formula & system & theory & remark & result \\
\hline
non-crystalline In–Ga–Zn oxide with [In]:[Ga]:[Zn] = 5:1:3 & metal with a share of the trapped electrons at an O vacancy holding one H (charge -1; with two electrons trapped on metals) & LAK on r²SCAN geometries & such values missed their lab check, which had only other elements; a learned potential made the glass; most sites may ionize in a larger cell; most sites are probably less stable than at charge +1 & mean absolute ¹¹⁵In NQCC (C_Q) for 10 sites occupied by In 267 MHz; ¹¹⁵In quadrupole coupling e²qQ/h (C_Q), smallest magnitude among 10 sites occupied by In 82 MHz; highest absolute value of C_Q(¹¹⁵In) across 10 sites occupied by indium 431 MHz; variability (1 SD) in the magnitude of the ¹¹⁵In QCC (C_Q) across 10 In-occupied sites 112 MHz; site-averaged magnitude of C_Q for ¹¹⁵In coordinated to 4 O (3 sites) 230 MHz; site-averaged magnitude of C_Q for ¹¹⁵In coordinated to 5 O (4 sites) 189 MHz \\
amorphous InGaZnO4 with a low mass density of 4.75 g cm⁻³ & metal atom (of those within 4 Å) whose 1s level changes most at an O vacancy (charge +2) & HSE06 on r²SCAN geometries & such values missed their lab check, which had only other elements; a learned potential made the glass; some sites aren't minima in HSE06; some sites include a lasting rearrangement of the glass & mean absolute ¹¹⁵In NQCC (C_Q) for 13 sites occupied by In 360 MHz; ¹¹⁵In quadrupole coupling e²qQ/h (C_Q), smallest magnitude among 13 sites occupied by In 186 MHz; highest absolute value of C_Q(¹¹⁵In) across 13 sites occupied by indium 646 MHz; variability (1 SD) in the magnitude of the ¹¹⁵In QCC (C_Q) across 13 In-occupied sites 127 MHz; site-averaged magnitude of C_Q for ¹¹⁵In coordinated to 4 O (10 sites) 401 MHz; site-averaged magnitude of C_Q for ¹¹⁵In coordinated to 5 O (3 sites) 222 MHz \\
non-crystalline In–Ga–Zn oxide with [In]:[Ga]:[Zn] = 3:1:2 & metal atom (of those within 4 Å) whose 1s level changes most at an O vacancy (charge +2) & r2SCAN & such values missed their lab check, which had only other elements; a learned potential made the glass; some sites include a lasting rearrangement of the glass & mean absolute ¹¹⁵In NQCC (C_Q) for 12 sites occupied by In 292 MHz; ¹¹⁵In quadrupole coupling e²qQ/h (C_Q), smallest magnitude among 12 sites occupied by In 167 MHz; highest absolute value of C_Q(¹¹⁵In) across 12 sites occupied by indium 409 MHz; variability (1 SD) in the magnitude of the ¹¹⁵In QCC (C_Q) across 12 In-occupied sites 80 MHz; site-averaged magnitude of C_Q for ¹¹⁵In coordinated to 4 O (4 sites) 271 MHz; site-averaged magnitude of C_Q for ¹¹⁵In coordinated to 5 O (8 sites) 302 MHz \\
amorphous In-Zn oxide (In:Zn = 1:2) & metal with a share of the trapped electrons at an O vacancy holding one H (charge -1; with two electrons trapped on metals) & r2SCAN & such values missed their lab check, which had only other elements; a learned potential made the glass; most sites may ionize in a larger cell; most sites are probably less stable than at charge +1 & mean absolute ¹¹⁵In NQCC (C_Q) for 7 sites occupied by In 256 MHz; ¹¹⁵In quadrupole coupling e²qQ/h (C_Q), smallest magnitude among 7 sites occupied by In 219 MHz; highest absolute value of C_Q(¹¹⁵In) across 7 sites occupied by indium 276 MHz; variability (1 SD) in the magnitude of the ¹¹⁵In QCC (C_Q) across 7 In-occupied sites 21 MHz \\
non-crystalline In–Ga–Zn oxide with [In]:[Ga]:[Zn] = 2:1:1 & metal atom (of those within 4 Å) whose 1s level changes most at interstitial H (charge +1) & r2SCAN & such values missed their lab check, which had only other elements; a learned potential made the glass; some sites include a lasting rearrangement of the glass & mean absolute ¹¹⁵In NQCC (C_Q) for 17 sites occupied by In 254 MHz; ¹¹⁵In quadrupole coupling e²qQ/h (C_Q), smallest magnitude among 17 sites occupied by In 118 MHz; highest absolute value of C_Q(¹¹⁵In) across 17 sites occupied by indium 366 MHz; variability (1 SD) in the magnitude of the ¹¹⁵In QCC (C_Q) across 17 In-occupied sites 76 MHz; site-averaged magnitude of C_Q for ¹¹⁵In coordinated to 5 O (9 sites) 266 MHz; site-averaged magnitude of C_Q for ¹¹⁵In coordinated to 6 O (8 sites) 242 MHz \\
amorphous In-Ga-O with In:Ga = 1:2 & metal with a share of the trapped electrons at an O vacancy holding one H (charge -1; with two electrons trapped on metals) & LAK on r²SCAN geometries & such values missed their lab check, which had only other elements; a learned potential made the glass; some sites may ionize in a larger cell; most sites are probably less stable than at charge +1 & mean absolute ¹¹⁵In NQCC (C_Q) for 8 sites occupied by In 301 MHz; ¹¹⁵In quadrupole coupling e²qQ/h (C_Q), smallest magnitude among 8 sites occupied by In 183 MHz; highest absolute value of C_Q(¹¹⁵In) across 8 sites occupied by indium 491 MHz; variability (1 SD) in the magnitude of the ¹¹⁵In QCC (C_Q) across 8 In-occupied sites 101 MHz \\
amorphous In-Ga oxide (In:Ga = 2:1) & metal with a share of the trapped electrons at an O vacancy holding one H (charge -1; with two electrons trapped on metals) & HSE06 on r²SCAN geometries & such values missed their lab check, which had only other elements; a learned potential made the glass; some sites may ionize in a larger cell; most sites are probably less stable than at charge +1 & mean absolute ¹¹⁵In NQCC (C_Q) for 5 sites occupied by In 322 MHz; ¹¹⁵In quadrupole coupling e²qQ/h (C_Q), smallest magnitude among 5 sites occupied by In 147 MHz; highest absolute value of C_Q(¹¹⁵In) across 5 sites occupied by indium 461 MHz; variability (1 SD) in the magnitude of the ¹¹⁵In QCC (C_Q) across 5 In-occupied sites 115 MHz \\
amorphous In-Ga-Zn oxide (In:Ga:Zn = 4:2:3) & metal atom (of those within 4 Å) whose 1s level changes most at an O vacancy (charge +2) & r2SCAN & such values missed their lab check, which had only other elements; a learned potential made the glass; some sites include a lasting rearrangement of the glass & mean absolute ¹¹⁵In NQCC (C_Q) for 8 sites occupied by In 253 MHz; ¹¹⁵In quadrupole coupling e²qQ/h (C_Q), smallest magnitude among 8 sites occupied by In 166 MHz; highest absolute value of C_Q(¹¹⁵In) across 8 sites occupied by indium 360 MHz; variability (1 SD) in the magnitude of the ¹¹⁵In QCC (C_Q) across 8 In-occupied sites 65 MHz; site-averaged magnitude of C_Q for ¹¹⁵In coordinated to 4 O (3 sites) 230 MHz; site-averaged magnitude of C_Q for ¹¹⁵In coordinated to 5 O (5 sites) 267 MHz \\
non-crystalline In–Ga–Zn oxide with [In]:[Ga]:[Zn] = 3:2:1 & nearest metal to an H on metal at interstitial H (charge -1) & HSE06 on r²SCAN geometries & such values missed their lab check, which had only other elements; a learned potential made the glass; some sites aren't minima in HSE06; most sites probably have a lower form & mean absolute ¹¹⁵In NQCC (C_Q) for 4 sites occupied by In 291 MHz; ¹¹⁵In quadrupole coupling e²qQ/h (C_Q), smallest magnitude among 4 sites occupied by In 181 MHz; highest absolute value of C_Q(¹¹⁵In) across 4 sites occupied by indium 496 MHz; variability (1 SD) in the magnitude of the ¹¹⁵In QCC (C_Q) across 4 In-occupied sites 142 MHz \\
amorphous In-Ga oxide (In:Ga = 3:1) & nearest metal to an H on metal at interstitial H (charge -1) & HSE06 on r²SCAN geometries & such values missed their lab check, which had only other elements; a learned potential made the glass; some sites aren't minima in HSE06; some sites include a lasting rearrangement of the glass; most sites probably have a lower form & mean absolute ¹¹⁵In NQCC (C_Q) for 13 sites occupied by In 243 MHz; ¹¹⁵In quadrupole coupling e²qQ/h (C_Q), smallest magnitude among 13 sites occupied by In 92 MHz; highest absolute value of C_Q(¹¹⁵In) across 13 sites occupied by indium 560 MHz; variability (1 SD) in the magnitude of the ¹¹⁵In QCC (C_Q) across 13 In-occupied sites 118 MHz; size of the quadrupole coupling C_Q of ¹¹⁵In (mean over the 4 sites where it's bonded to 4 O and 1 H) 344 MHz; size of the quadrupole coupling C_Q of ¹¹⁵In (mean over the 8 sites where it's bonded to 5 O and 1 H) 195 MHz \\
amorphous In-Zn-O with In:Zn = 5:1 & metal with a share of the trapped electrons at interstitial H (charge -1; with two electrons trapped on metals) & HSE06 on r²SCAN geometries & such values missed their lab check, which had only other elements; a learned potential made the glass; most sites may ionize in a larger cell; most sites include a lasting rearrangement of the glass; most sites are probably less stable than at charge +1 & site-averaged magnitude of C_Q for ¹¹⁵In coordinated to 5 O (6 sites) 249 MHz \\
amorphous In-Ga oxide (In:Ga = 1:5) & metal with a share of the trapped electrons at an O vacancy (charge 0) & HSE06 on r²SCAN geometries & such values missed their lab check, which had only other elements; a learned potential made the glass & mean absolute ¹¹⁵In NQCC (C_Q) for 4 sites occupied by In 245 MHz; ¹¹⁵In quadrupole coupling e²qQ/h (C_Q), smallest magnitude among 4 sites occupied by In 201 MHz; highest absolute value of C_Q(¹¹⁵In) across 4 sites occupied by indium 275 MHz; variability (1 SD) in the magnitude of the ¹¹⁵In QCC (C_Q) across 4 In-occupied sites 33 MHz \\
non-crystalline In–Ga–Zn oxide with [In]:[Ga]:[Zn] = 5:1:6 & metal with a share of the trapped electrons at interstitial H (charge -1; with two electrons trapped on metals) & r2SCAN & such values missed their lab check, which had only other elements; a learned potential made the glass; most sites may ionize in a larger cell; some sites aren't minima in HSE06; most sites include a lasting rearrangement of the glass; most sites are probably less stable than at charge +1 & mean absolute ¹¹⁵In NQCC (C_Q) for 17 sites occupied by In 305 MHz; ¹¹⁵In quadrupole coupling e²qQ/h (C_Q), smallest magnitude among 17 sites occupied by In 165 MHz; highest absolute value of C_Q(¹¹⁵In) across 17 sites occupied by indium 400 MHz; variability (1 SD) in the magnitude of the ¹¹⁵In QCC (C_Q) across 17 In-occupied sites 59 MHz; site-averaged magnitude of C_Q for ¹¹⁵In coordinated to 3 O (9 sites) 322 MHz; site-averaged magnitude of C_Q for ¹¹⁵In coordinated to 4 O (8 sites) 286 MHz \\
amorphous In-Zn-O with In:Zn = 1:1 & nearest metal to an H on metal at interstitial H (charge -1) & LAK on r²SCAN geometries & such values missed their lab check, which had only other elements; a learned potential made the glass; some sites include a lasting rearrangement of the glass; most sites probably have a lower form & mean absolute ¹¹⁵In NQCC (C_Q) for 6 sites occupied by In 265 MHz; ¹¹⁵In quadrupole coupling e²qQ/h (C_Q), smallest magnitude among 6 sites occupied by In 147 MHz; highest absolute value of C_Q(¹¹⁵In) across 6 sites occupied by indium 413 MHz; variability (1 SD) in the magnitude of the ¹¹⁵In QCC (C_Q) across 6 In-occupied sites 108 MHz \\
amorphous In-Ga-O with In:Ga = 1:1 & metal with a share of the trapped electrons at interstitial H (charge -1; with two electrons trapped on metals) & HSE06 on r²SCAN geometries & such values missed their lab check, which had only other elements; a learned potential made the glass; some sites may ionize in a larger cell; some sites aren't minima in HSE06; most sites include a lasting rearrangement of the glass; most sites are probably less stable than at charge +1 & mean absolute ¹¹⁵In NQCC (C_Q) for 23 sites occupied by In 319 MHz; ¹¹⁵In quadrupole coupling e²qQ/h (C_Q), smallest magnitude among 23 sites occupied by In 167 MHz; highest absolute value of C_Q(¹¹⁵In) across 23 sites occupied by indium 466 MHz; variability (1 SD) in the magnitude of the ¹¹⁵In QCC (C_Q) across 23 In-occupied sites 78 MHz; site-averaged magnitude of C_Q for ¹¹⁵In coordinated to 3 O (5 sites) 408 MHz; site-averaged magnitude of C_Q for ¹¹⁵In coordinated to 4 O (9 sites) 309 MHz \\
amorphous In-Ga-Zn oxide (In:Ga:Zn = 4:1:1) & metal with a share of the trapped electrons at interstitial H (charge -1; with two electrons trapped on metals) & HSE06 on r²SCAN geometries & such values missed their lab check, which had only other elements; a learned potential made the glass; some sites may ionize in a larger cell; some sites aren't minima in HSE06; most sites include a lasting rearrangement of the glass; most sites are probably less stable than at charge +1 & site-averaged magnitude of C_Q for ¹¹⁵In coordinated to 5 O (4 sites) 282 MHz \\
non-crystalline In–Ga–Zn oxide with [In]:[Ga]:[Zn] = 10:1:1 & nearest metal to an H on metal at interstitial H (charge -1) & r2SCAN & such values missed their lab check, which had only other elements; a learned potential made the glass; some sites include a lasting rearrangement of the glass; most sites probably have a lower form & mean absolute ¹¹⁵In NQCC (C_Q) for 14 sites occupied by In 255 MHz; ¹¹⁵In quadrupole coupling e²qQ/h (C_Q), smallest magnitude among 14 sites occupied by In 179 MHz; highest absolute value of C_Q(¹¹⁵In) across 14 sites occupied by indium 384 MHz; variability (1 SD) in the magnitude of the ¹¹⁵In QCC (C_Q) across 14 In-occupied sites 61 MHz; size of the quadrupole coupling C_Q of ¹¹⁵In (mean over the 4 sites where it's bonded to 4 O and 1 H) 290 MHz; size of the quadrupole coupling C_Q of ¹¹⁵In (mean over the 10 sites where it's bonded to 5 O and 1 H) 241 MHz \\
amorphous In-Zn-O with In:Zn = 2:1 & metal with a share of the trapped electrons at interstitial H (charge -1; with two electrons trapped on metals) & HSE06 on r²SCAN geometries & such values missed their lab check, which had only other elements; a learned potential made the glass; most sites may ionize in a larger cell; some sites aren't minima in HSE06; most sites include a lasting rearrangement of the glass; most sites are probably less stable than at charge +1 & site-averaged magnitude of C_Q for ¹¹⁵In coordinated to 5 O (4 sites) 142 MHz \\
amorphous In-Ga-Zn oxide (In:Ga:Zn = 1:4:1) & metal with a share of the trapped electrons at interstitial H (charge -1; with two electrons trapped on metals) & HSE06 on r²SCAN geometries & such values missed their lab check, which had only other elements; a learned potential made the glass; some sites may ionize in a larger cell; most sites include a lasting rearrangement of the glass; most sites are probably less stable than at charge +1 & mean absolute ¹¹⁵In NQCC (C_Q) for 9 sites occupied by In 347 MHz; ¹¹⁵In quadrupole coupling e²qQ/h (C_Q), smallest magnitude among 9 sites occupied by In 182 MHz; highest absolute value of C_Q(¹¹⁵In) across 9 sites occupied by indium 517 MHz; variability (1 SD) in the magnitude of the ¹¹⁵In QCC (C_Q) across 9 In-occupied sites 101 MHz \\
amorphous In-Ga-Zn oxide (In:Ga:Zn = 2:1:2) & metal with a share of the trapped electrons at interstitial H (charge -1; with two electrons trapped on metals) & LAK on r²SCAN geometries & such values missed their lab check, which had only other elements; a learned potential made the glass; most sites may ionize in a larger cell; some sites aren't minima in HSE06; most sites include a lasting rearrangement of the glass; most sites are probably less stable than at charge +1 & mean absolute ¹¹⁵In NQCC (C_Q) for 19 sites occupied by In 272 MHz; ¹¹⁵In quadrupole coupling e²qQ/h (C_Q), smallest magnitude among 19 sites occupied by In 155 MHz; highest absolute value of C_Q(¹¹⁵In) across 19 sites occupied by indium 394 MHz; variability (1 SD) in the magnitude of the ¹¹⁵In QCC (C_Q) across 19 In-occupied sites 63 MHz; site-averaged magnitude of C_Q for ¹¹⁵In coordinated to 4 O (10 sites) 269 MHz; site-averaged magnitude of C_Q for ¹¹⁵In coordinated to 5 O (8 sites) 274 MHz \\